At the DFT (r2SCAN) level, Sr<sub>2</sub>Pd<sub>4</sub>Sb<sub>3</sub>P (P-4m2) shows an electronic density of states at the Fermi level N(E<sub>F</sub>) of 0.45 per eV per atom. According to DFT (r2SCAN), Sr<sub>3</sub>TiTaO<sub>7</sub> (Imm2) has a mean local plus induced spin moment per Ti atom of 0.68 μB. According to r²SCAN+U+rVV10, Na<sub>2</sub>MnCl<sub>5</sub> (Cmcm) has an unsigned quadrupole coupling constant (QCC) of Mn of 3.12 MHz and a position of the highest-frequency peak in the manganese NQR spectrum of 0.934 MHz. At the DFT (r2SCAN) level, TaMnNi<sub>2</sub> (P4/mmm) shows a mean Bader effective charge Q<sub>B</sub> of Ta of 1.06 e, a mean Bader effective charge Q<sub>B</sub> of Mn of 0.15 e and a mean Bader effective charge Q<sub>B</sub> of Ni of -0.60 e. At the DFT (r2SCAN) level, Zr4C3Sb (P63/mmc) shows an avg. Bader vol. (Zr) of 12.7 Å³, an avg. Bader vol. (C) of 15.0 Å³ and an avg. Bader vol. (Sb) of 28.2 Å³. At the DFT (r2SCAN) level, Y<sub>2</sub>IrSn (P2<sub>1</sub>/m) shows a modulus of rigidity of 35.1 GPa, a tensile modulus of 91.6 GPa, a Poisson's ratio of 0.31, a crystal density of 8.12 g/cc, a bulk modulus B of 77.5 GPa and a universal anisotropic index of 0.83. According to r²SCAN+rVV10 shifted to the HSE06 gap, BaTb<sub>2</sub>Te<sub>4</sub> (Pnma) has an index of refraction for a-polarized light (589 nm) of 3.12, a n (E ∥ b, λ = 589 nm) of 3.31 and a refractive index for 589 nm light polarised parallel to the c-axis of 3.22. According to r²SCAN+rVV10, C6H16N6NiS2 (P-1) has an E(VB) − E(VB−1) of 0.19 eV. At the DFT (r2SCAN) level, SrIrPdSi<sub>2</sub> (I-4m2) shows a hyperbolic spectral bandwidth Δ(ħω) of 0.00 eV and a mean imaginary part of the interband dielectric function from 800 to 2500 nm of 29. At the r²SCAN+rVV10 level, PaHICl (R3m) shows an ε<sub>2</sub>^inter(0.5 eV) of 8.5, an ε<sub>2</sub>^inter(0.75 eV) of 9.4, an ε<sub>2</sub>^inter(1 eV) of 17, an ε<sub>2</sub>^inter(1.25 eV) of 4.9, an ε<sub>2</sub>^inter(1.5 eV) of 1.6 and an ε<sub>2</sub>^inter(2 eV) of 1.2. According to DFT (r2SCAN), LaY2Ni (Pnma) has an electronic density of states at the Fermi level N(E<sub>F</sub>) of 0.66 per eV per atom. At the DFT (r2SCAN) level, CoSbAs (Pmn2<sub>1</sub>) shows a ΔH<sub>f</sub> of -0.15 eV/atom. At the DFT (r2SCAN) level, Ti<sub>5</sub>Fe<sub>4</sub>Pt (P4/mmm) shows an ε<sub>2</sub>^inter(0.5 eV) of 66, an ε<sub>2</sub>^inter(0.75 eV) of 40, an ε<sub>2</sub>^inter(1 eV) of 31, an ε<sub>2</sub>^inter(1.25 eV) of 28, an ε<sub>2</sub>^inter(1.5 eV) of 24 and an ε<sub>2</sub>^inter(2 eV) of 17. According to DFT (r2SCAN), YPt<sub>2</sub>AlSi (P4/nmm) has an electric field gradient V<sub>zz</sub> at Si of -1.28 ×10²¹ V/m² and an asymmetry parameter of the electric field gradient at Si of 0.00. According to DFT (r2SCAN), Sr<sub>2</sub>Ir<sub>4</sub>Sn<sub>3</sub>Sb (P-4m2) has an intensity reflection coefficient at 450 nm of 42 %, an intensity reflection coefficient at 550 nm of 52 %, an intensity reflection coefficient at 633 nm of 61 % and an intensity reflection coefficient at 650 nm of 62 %. According to DFT (r2SCAN), MgRh<sub>4</sub>Ir<sub>3</sub> (C2/m) has a σ<sub>abs</sub>/V for a small spherical nanoparticle in water at λ = 400–700 nm of 8.5 μm²/μm³ and a σ<sub>abs</sub>/V for a small spherical nanoparticle in water at λ = 700–1350 nm of 1.8 μm²/μm³. According to DFT (r2SCAN), Mg3Hf5 (Pmm2) has a minimum Hf–Hf interatomic distance of 3.05 Å and a minimum Mg–Mg interatomic distance of 3.12 Å. According to r²SCAN shifted to the HSE06 gap, X2-Er<sub>2</sub>SiO<sub>5</sub> (C2/c) (remark: 4f levels left out) has an optical absorption edge at 1 μm⁻¹ (direct transitions only) of 6.66 eV, a calculated blueshift of the absorption onset from the bandgap of 0.21 eV, an optical absorption edge at 10 μm⁻¹ (direct transitions only) of 7.53 eV, a direct-transition absorption coefficient α(589 nm) of 0.00 per μm and a theoretical maximum power conversion efficiency of a 0.5 μm thick solar cell from direct absorption of 0.0 %. At the DFT (r2SCAN) level, Ba<sub>4</sub>AgSn<sub>3</sub>O<sub>12</sub> (Im-3m) shows a mean atomic volume of 14.2 Å^3/atom. At the DFT (r2SCAN) level, Ca2PbPtO6 (P21/c) shows a mean atomic volume of 12.6 Å^3/atom. According to DFT (r2SCAN), CuCo<sub>3</sub>Sn<sub>2</sub>S<sub>8</sub> (Imm2) has a bulk resistivity times mean free path along the axis where the product is largest of 676 ×10⁻¹⁶ Ω m² and a spin polarization of the current of -100 %. At the DFT (r2SCAN) level, KCdIn6 (P4/mmm) shows an intensity reflection coefficient at 450 nm of 65 %, an intensity reflection coefficient at 550 nm of 65 %, an intensity reflection coefficient at 633 nm of 67 % and an intensity reflection coefficient at 650 nm of 68 %. According to r²SCAN+rVV10, K<sub>4</sub>Ba<sub>2</sub>GeSb<sub>4</sub> (Cc) has a 4p orbital population per Ge atom (occupied states) of 2.7, a 5s orbital population per Sb atom (occupied states) of 1.7, a VBM-referenced center of mass of the occupied Sb 5s partial DOS of -8.06 eV, a 5p orbital population per Sb atom (occupied states) of 4.4 and a VBM-referenced center of mass of the occupied Sb 5p partial DOS of -1.13 eV. According to r²SCAN+rVV10, Rb<sub>3</sub>KTh<sub>2</sub>Te<sub>6</sub> (C2/m) has a closest Th–Te contact distance of 2.97 Å, a closest K–Te contact distance of 3.43 Å and a closest Rb–Te contact distance of 3.52 Å.